{"compound": "hexagonal YIr₂", "space_group": "P6₃/mmc, #194", "method": "r²SCAN", "PDOS(EF) of yttrium 4d orbitals per eV per atom of Y": 0.20, "PDOS(EF) of iridium 5d orbitals per eV per atom of Ir": 0.19}